Simulation summary

Crystal; Case; Theory; Remark; Adsorbate binding energy Eb (more negative = stronger binding) [eV]
AlCl3 adsorbed on non-crystalline SiO2 after drying, with strained, exposed Si atoms and 1.4 free OH per square nanometre; non-dissociative adsorption, θ = 0.69 nm⁻²; CCSD(T)-corrected RPA+rSE//r2SCAN+rVV10; "not checked against measurements; one small patch, and a learned potential made the glass; counts from the monomer, though the vapour can be largely dimers; the surface is metastable, as it has a lower form; at best metastable, as a reacted form is lower in r2SCAN+rVV10"; -1.52